Calculated properties

formula & symmetry & system & method & remark & result \\
\hline
Ta$_{3}$V$_{3}$N$_{10}$ & Amm2, No. 38 & +0.5% biaxial strain in the (001) plane & r²SCAN & - & volume 11.9 Å³/atom \\
MgZr$_{4}$N$_{5}$ & Immm, No. 71 & +3% biaxial strain in the (001) plane, other dimensions held & r²SCAN & - & mean distance to the nearest neighbour 2.309 Å; shortest distance from Mg to its first shell of neighbours 2.320 Å; longest distance from Mg to its first shell of neighbours 2.335 Å \\
ZrSn$_{2}$S$_{2}$Se$_{4}$ & Cm, No. 8 & - & optPBE-vdW & doubtful: the gap is so narrow that the bands may be inverted & mean electron effective mass 0.93 m_e \\
TiSe$_{3}$ & Cmcm, No. 63 & on the lattice of TiS3 & HSE06+D3(BJ) & - & density of states within about 0.2 eV of the Fermi level 0.147 states/eV per atom \\